Computed values

With PBEsol, we obtain for CaF2 (space group Fm-3m) (+1% biaxial strain in the (001) plane) a density ρ of 3.199 g cm⁻³, an average distance from each atom to its closest neighbor of 2.361 angstrom, a shortest Ca–neighbor distance in the first coordination shell of 2.361 angstrom, a largest Ca–ligand distance in the first coordination shell of 2.361 angstrom and an out-of-plane strain ε⊥ for the (001) orientation of -0.565 %. In the lab, unstrained CaF2 (fluorite, Fm-3m) shows a density of 3.2 g/cm³. With PBEsol, we obtain for C₂SiW (space group P6₃mc, No. 186) a density ρ of 8.496 g cm⁻³, an average distance from each atom to its closest neighbor of 1.927 angstrom, a unit-cell parameter a of 3.086 angstrom, a unit-cell edge length c of 11.18 angstrom and a mean distance d_avg of the 4 nearest atoms from the W site of 2.046 angstrom. Calculations on C₂RuW (space group P3m1, No. 156) with PBEsol yield a density ρ of 10.64 g cm⁻³, an average distance from each atom to its closest neighbor of 1.963 angstrom, a unit-cell parameter a of 3.148 angstrom, a unit-cell edge length c of 5.617 angstrom and a mean distance d_avg of the 4 nearest atoms from the Ru site of 1.954 angstrom. With PBEsol, we obtain for ClLaLuP (space group R3m, No. 160) a density ρ of 6.901 g cm⁻³, an average distance from each atom to its closest neighbor of 2.738 angstrom, a unit-cell parameter a of 3.980 angstrom, a unit-cell edge length c of 20.01 angstrom and a mean distance d_avg of the 6 nearest atoms from the La site of 2.957 angstrom. Calculations on CeO₂ (space group P4₂/mnm, No. 136) with PBE yield a density ρ of 5.946 g cm⁻³, an average distance from each atom to its closest neighbor of 2.269 angstrom, a unit-cell parameter a of 5.148 angstrom, a unit-cell edge length c of 3.627 angstrom and a shortest interatomic distance involving Ce of 2.269 angstrom. Experiment gives CeO2 (phase not stated) a density of 7.132 g/cm³ (296 K, cubic). With LDA, we obtain for CuInPd (space group P3m1, No. 156) a density ρ of 10.53 g cm⁻³, an average distance from each atom to its closest neighbor of 2.622 angstrom, a unit-cell parameter a of 4.371 angstrom, a unit-cell edge length c of 5.429 angstrom and a mean distance d_avg of the 14 nearest atoms from the Pd site of 2.873 angstrom. Calculations on AuCuO (space group Cmme) with PBE yield a density ρ of 9.599 g cm⁻³, an average distance from each atom to its closest neighbor of 1.946 angstrom, a unit-cell parameter a of 6.239 angstrom and a unit-cell edge length c of 4.391 angstrom. With PBE, we obtain for NbO₆SnSrTi (space group F4̄3m, No. 216) (-1.5% equibiaxial strain in (001)) a density ρ of 5.840 g cm⁻³, an average distance from each atom to its closest neighbor of 2.139 angstrom, a shortest Sn–neighbor distance in the first coordination shell of 2.790 angstrom, a largest Sn–ligand distance in the first coordination shell of 2.826 angstrom and an out-of-plane strain ε⊥ for the (001) orientation of 1.043 %. Calculations on Ba2SnTiO6 (space group Fm-3m) with PBE yield a density ρ of 6.490 g cm⁻³, an average distance from each atom to its closest neighbor of 2.186 angstrom, a unit-cell parameter a of 8.192 angstrom and a shortest interatomic distance involving Sn of 2.101 angstrom. Calculations on AlCu₂InO₄ (space group P3̄m1, No. 164) with PBE yield a density ρ of 5.653 g cm⁻³, an average distance from each atom to its closest neighbor of 1.920 angstrom, a unit-cell parameter a of 3.111 angstrom, a unit-cell edge length c of 11.67 angstrom and a mean distance d_avg of the 6 nearest atoms from the In site of 2.156 angstrom. With PBEsol, we obtain for AlB2-type BaGa2 (space group P6/mmm) a density ρ of 5.485 g cm⁻³, an average distance from each atom to its closest neighbor of 2.874 angstrom, a unit-cell parameter a of 4.371 angstrom, a unit-cell edge length c of 5.064 angstrom and a mean distance d_avg of the 3 nearest atoms from the Ga site of 2.524 angstrom. When it is measured, a = 4.432, c = 5.064 Å (AlB2 type). With PBEsol, we obtain for Al₃CoNiRh (space group P3m1, No. 156) a density ρ of 6.867 g cm⁻³, an average distance from each atom to its closest neighbor of 2.476 angstrom, a unit-cell parameter a of 4.092 angstrom, a unit-cell edge length c of 5.028 angstrom and a mean distance d_avg of the 14 nearest atoms from the Co site of 2.670 angstrom.